Simulation summary

AgCu3O2 (space group R-3m), temperature: 600, bands: hse06, carriers: electrons, doping: 19 by strained cells' stresses (r²SCAN+U) → longitudinal modulus M passed to AMSET 102 GPa
AuZn2 (space group P-62m) by DFT-r2SCAN → rms electron velocity at the Fermi level 11.42 10⁵ m/s, a-axis plasma frequency 7.36 eV, ωp,b 7.36 eV, ωp (E ∥ c) 6.04 eV
Mn6Ti5Ge7O30 (space group P-1) by r²SCAN+U → V/N 12.0 Å^3/atom
Ru3Sn4Sb3 (space group Im-3m) by r²SCAN+rVV10 → density 9.26 g/cm3, energy relative to competing phases 4 meV atom⁻¹, atomisation energy per atom 4.47 eV per atom
(B3P4H16)(BF4) (space group P21/m) by r²SCAN+rVV10 → shear modulus 4 GPa, modulus of elasticity in tension 11 GPa
Mg2GeO4 (space group Imma), bands: hse06, direction: fastest, kelvin: 300, field: 100, length: 50 by ensemble Monte Carlo (on r²SCAN's valleys corrected by HSE06) → mean electron velocity over the first 50 nm of travel (E = 100 kV/cm) 1.08 10⁷ cm/s, longitudinal electron mobility (∥ E, Monte Carlo) 220 cm² V⁻¹ s⁻¹
MoSi2 (space group Cccm) by DFT-r2SCAN (remark: without scattering by electrons) → r2SCAN-BTE κl ∥ a at 300 K 27.07 W m⁻¹ K⁻¹, component of the lattice thermal conductivity tensor along b at 300 K (DFT-r2SCAN, BTE) 23.83 W m⁻¹ K⁻¹, c-axis phonon thermal conductivity κph at T = 300 K (Boltzmann transport equation, r²SCAN meta-GGA) 19.60 W m⁻¹ K⁻¹, lattice contribution to the thermal conductivity at 300 K (directional average, single isotope per element, r2SCAN + BTE) 27.22 W m⁻¹ K⁻¹, r2SCAN Boltzmann-transport lattice thermal conductivity κl along the best-conducting direction at 300 K 27.07 W m⁻¹ K⁻¹; vs measured: MoSi2 (I4/mmm): thermal conductivity 55.4 W/(m K) (ceramic, 298 K, typical value); MoSi2 (tetragonal, I4/mmm): thermal conductivity 50 W/(m K)
Li5BaYCdBi2Sb2 (space group P3m1) by r²SCANh → V/N 25.1 Å^3/atom
Y3S3Cl (space group Pm-3m) by DFT-r2SCAN → computed energy gap 0.00 eV
Sc2Si3 (space group P6/mmm) by r²SCAN, from the optical spectrum → free-carrier plasma energy 3.76 eV
SnMoO2S2 (space group P3m1), (10-15) facet by r²SCAN+rVV10 (remark: may be polar) → surface energy per unit area 1.23 J/m^2
CaMo6S8 (space group R-3) by anisotropic Eliashberg theory in r²SCAN → anisotropic Migdal–Eliashberg critical temperature Tc calculated with r²SCAN 23.6 K; vs measured: superconducting temperature 8 K (Chevrel phase)
Al2Si2O7 (space group P21/c) by DFT-HSE06 → V/N 10.4 Å^3/atom
Na2Sr2N (space group P-3m1) by r²SCAN+rVV10 → bulk modulus B 16 GPa
BeP2 (space group P42/ncm) by DFT-HSE06 → net magnetic moment μ 0.00 μB/atom
B1 CaPo by r²SCAN+rVV10 → net magnetic moment μ 0.00 μB/atom